Computed values

Calculations on Si-H-B glass (16 at.% H and 11 at.% B, balance Si, 2.262 g/cc) with r2SCAN+rVV10 (remark: a learned potential made the glass; this method failed its lab check; its conductivities tend to be low) yield an Allen-Feldman thermal conductivity at 100 K of 0.409 W m-1 K-1, an Allen-Feldman thermal conductivity at 150 K of 0.532 W m-1 K-1, an Allen-Feldman thermal conductivity at 200 K of 0.602 W m-1 K-1, an Allen-Feldman thermal conductivity at 250 K of 0.644 W m-1 K-1, an Allen-Feldman thermal conductivity at 400 K of 0.700 W m-1 K-1 and an Allen-Feldman thermal conductivity at 500 K of 0.715 W m-1 K-1.

With r2SCAN+rVV10, we obtain for Si0.9Ba0.1O1.9 glass (remark: a learned potential made the glass) a glass-limit thermal conductivity at 300 K from Cahill's formula of 0.92 W m-1 K-1, a high-T Cahill-Watson-Pohl minimum thermal conductivity of 1.0 W m-1 K-1, a compressional wave velocity of 5.08 km s⁻¹ and a vT of 3.01 km s⁻¹.

Calculations on Ge0.29Sb0.24Te0.1Se0.37 glass with r2SCAN with HSE06's shift (remark: a learned potential made the glass; this method failed a lab check: Tauc gap, between like materials) yield a calculated Tauc gap of 0.759 eV.

Calculations on Sn0.69In0.24Al0.07O1.845 glass with r2SCAN+rVV10 (remark: a learned potential made the glass) yield a harmonic heat capacity at 100 K of 0.158 J g⁻¹ K⁻¹, a harmonic heat capacity at 150 K of 0.236 J g⁻¹ K⁻¹, a harmonic heat capacity at 200 K of 0.298 J g⁻¹ K⁻¹, a harmonic heat capacity at 250 K of 0.345 J g⁻¹ K⁻¹, a harmonic heat capacity at 300 K of 0.379 J g⁻¹ K⁻¹ and a harmonic heat capacity at 400 K of 0.423 J g⁻¹ K⁻¹.

Calculations on AlYSrOxNy glass (Al:Y:Sr = 54:32:14, O:N = 88:12) with r2SCAN+rVV10 (remark: a learned potential made the glass; this method failed its lab check; its conductivities tend to be low) yield an Allen-Feldman thermal conductivity at 100 K of 0.425 W m-1 K-1, an Allen-Feldman thermal conductivity at 150 K of 0.595 W m-1 K-1, an Allen-Feldman thermal conductivity at 200 K of 0.717 W m-1 K-1, an Allen-Feldman thermal conductivity at 250 K of 0.805 W m-1 K-1, an Allen-Feldman thermal conductivity at 400 K of 0.947 W m-1 K-1 and an Allen-Feldman thermal conductivity at 500 K of 0.992 W m-1 K-1.

With r²SCAN, we obtain for Co on Al's site in amorphous Al2O3 (mean over sites) (remark: the same calculation in HSE06 failed its lab check; a learned potential made the glass) a (+1/0) donor level above the valence band of 0.06 eV, a (0/−1) acceptor level above the valence band of 1.64 eV and a (−1/−2) double acceptor level above the valence band of 4.43 eV.

With r2SCAN+rVV10, we obtain for Ga0.13Ge0.25Sb0.32Se0.3 glass (remark: a learned potential made the glass; its conductivities tend to be high) a glass-limit thermal conductivity at 300 K from Cahill's formula of 0.38 W m-1 K-1, a high-T Cahill-Watson-Pohl minimum thermal conductivity of 0.39 W m-1 K-1, a compressional wave velocity of 3.03 km s⁻¹ and a vT of 1.69 km s⁻¹.

Calculations on amorphous Ge28Sn14Se58 with r2SCAN with HSE06's shift (remark: a learned potential made the glass; this method failed a lab check: Tauc gap, between like materials) yield a calculated Tauc gap of 1.279 eV.

Calculations on Hf0.65Ta0.25Zr0.1O2.125 glass with r2SCAN+rVV10 (remark: a learned potential made the glass) yield a glass-limit thermal conductivity at 300 K from Cahill's formula of 0.89 W m-1 K-1, a high-T Cahill-Watson-Pohl minimum thermal conductivity of 0.98 W m-1 K-1, a compressional wave velocity of 4.60 km s⁻¹ and a vT of 2.39 km s⁻¹.

With r2SCAN+rVV10, we obtain for Zn0.6Si0.2W0.2O1.6 glass (remark: a learned potential made the glass; this method failed its lab check; its conductivities tend to be low) an Allen-Feldman thermal conductivity at 100 K of 0.370 W m-1 K-1, an Allen-Feldman thermal conductivity at 150 K of 0.466 W m-1 K-1, an Allen-Feldman thermal conductivity at 200 K of 0.527 W m-1 K-1, an Allen-Feldman thermal conductivity at 250 K of 0.568 W m-1 K-1, an Allen-Feldman thermal conductivity at 400 K of 0.639 W m-1 K-1 and an Allen-Feldman thermal conductivity at 500 K of 0.663 W m-1 K-1.

Calculations on Hf0.63Ti0.2La0.17O1.915 glass with r2SCAN+rVV10 (remark: a learned potential made the glass) yield a harmonic heat capacity at 500 K of 0.370 J g⁻¹ K⁻¹ and a harmonic heat capacity at 600 K of 0.382 J g⁻¹ K⁻¹.

Calculations on Si0.68Al0.2Y0.12O1.84 glass with r²SCAN (remark: a learned potential made the glass) yield a static dielectric constant ε0 of 5.636.